First-principles data

Formula & Symmetry & Method & Hole mass (harmonic mean over directions) [m_e] \\
\hline
Mg$_{3}$Cd$_{3}$S$_{5}$Se & P3m1 & r²SCAN & 0.608 \\